Computed values

1. monoclinic Cs₃H₆In in C2/m, #12: r²SCAN calculated density 3.91 g cm⁻³, cohesion energy 2.03 eV/atom
2. orthorhombic CrGaSe₃ in Pnma, #62: r²SCAN calculated density 4.93 g cm⁻³, energy above the convex hull of competing phases -26 meV per atom, cohesion energy 3.58 eV/atom
3. monoclinic NaO₄PZn in P2₁/c, #14: GGA-PBEsol calculated density 3.16 g cm⁻³
4. hexagonal AlFe₃ in P6₃/mmc, #194: r²SCAN calculated density 6.59 g cm⁻³, energy above the convex hull of competing phases 44 meV per atom, cohesion energy 4.53 eV/atom, density of states at the Fermi level 0.46 per eV per atom [measured: AlFe3 (Fm-3m): density 6.7 g/cm³]
5. tetragonal KP₂Ru₂ in I4/mmm, #139: r²SCAN+rVV10 calculated density 5.12 g cm⁻³, cohesion energy 4.99 eV/atom, density of states at the Fermi level 0.43 per eV per atom
6. orthorhombic BiCdIO₂ in Cmcm, #63: r²SCAN+rVV10 calculated density 7.74 g cm⁻³, energy above the convex hull of competing phases 29 meV per atom, cohesion energy 3.37 eV/atom
7. Th3P4-type La₃S₄: GGA-PBE calculated density 5.41 g cm⁻³, energy above the convex hull of competing phases 23 meV per atom, cohesion energy 5.74 eV/atom, density of states at the Fermi level 0.98 per eV per atom [measured: density 5.34 g/cm³ (pycnometry), cohesive energy 971.2 kcal/mol]
8. tetragonal Bi₂Br₂FN in P4̄m2, #115: r²SCAN+rVV10 calculated density 7.92 g cm⁻³, cohesion energy 3.10 eV/atom
9. orthorhombic GdRh₂S in Cmcm, #63: r²SCAN calculated density 8.78 g cm⁻³, energy above the convex hull of competing phases 231 meV per atom, cohesion energy 5.40 eV/atom, density of states at the Fermi level 0.62 per eV per atom
10. orthorhombic Cs₂Na₃O₄Tl in Ibam, #72: r²SCAN calculated density 5.00 g cm⁻³, energy above the convex hull of competing phases 43 meV per atom, cohesion energy 3.07 eV/atom
11. CsKCd2F6 in Pmc21: r²SCAN+rVV10 calculated density 5.00 g cm⁻³, energy above the convex hull of competing phases 12 meV per atom, cohesion energy 3.71 eV/atom
12. orthorhombic B₂Be₂O₅ in Cmc2₁, #36: r²SCAN calculated density 3.09 g cm⁻³, cohesion energy 6.49 eV/atom
13. cubic HgIn₂Se₄ in Fd3̄m, #227: r²SCAN+rVV10 calculated density 6.67 g cm⁻³, energy above the convex hull of competing phases 6 meV per atom, cohesion energy 2.98 eV/atom [measured: HgIn2Se4 (defect chalcopyrite, I-4): density 6.3 g/cm³]
14. orthorhombic CrLiMnO₄ in Imma, #74: GGA-PBE calculated density 4.26 g cm⁻³, energy above the convex hull of competing phases -22 meV per atom, cohesion energy 5.14 eV/atom
15. triclinic Co₃Na₅O₈ in P1, #1: r²SCAN+U calculated density 4.16 g cm⁻³, energy above the convex hull of competing phases 105 meV per atom
16. hexagonal PSrTl in P6₃/mmc, #194: r²SCAN calculated density 6.44 g cm⁻³, energy above the convex hull of competing phases 349 meV per atom, cohesion energy 2.91 eV/atom, density of states at the Fermi level 0.11 per eV per atom
17. hexagonal STi in P6₃/mmc, #194: GGA-PBE calculated density 4.47 g cm⁻³, energy above the convex hull of competing phases 49 meV per atom, cohesion energy 5.61 eV/atom, density of states at the Fermi level 0.70 per eV per atom [measured: density 4.57 g/cm³ (x-ray)]
18. cubic BaO₆SrTi₂ in Fm3̄m, #225: r²SCAN calculated density 5.60 g cm⁻³, energy above the convex hull of competing phases 11 meV per atom, cohesion energy 6.44 eV/atom
19. Eu3CuBe2Ge3 in P-6m2: r²SCAN calculated density 6.72 g cm⁻³, energy above the convex hull of competing phases 47 meV per atom, cohesion energy 3.84 eV/atom, density of states at the Fermi level 0.84 per eV per atom
20. rhombohedral N₆Sn₂Sr₃Zn₂ in R3̄m, #166: r²SCAN+rVV10 calculated density 6.57 g cm⁻³, energy above the convex hull of competing phases 42 meV per atom, cohesion energy 3.95 eV/atom
21. CoOsSbO6 in P42nm: r²SCAN calculated density 7.92 g cm⁻³, energy above the convex hull of competing phases 35 meV per atom, cohesion energy 4.92 eV/atom, density of states at the Fermi level 0.53 per eV per atom
22. monoclinic GdGeNaO₆Ti in Pc, #7: r²SCAN+U calculated density 6.17 g cm⁻³, energy above the convex hull of competing phases 37 meV per atom
23. monoclinic AgBF₅ in C2/c, #15: r²SCAN calculated density 3.51 g cm⁻³, energy above the convex hull of competing phases 11 meV per atom, cohesion energy 4.24 eV/atom
24. tetragonal Ge₂Rh₂Y in I4/mmm, #139: GGA-PBE calculated density 8.23 g cm⁻³, energy above the convex hull of competing phases -25 meV per atom, cohesion energy 5.51 eV/atom, density of states at the Fermi level 0.54 per eV per atom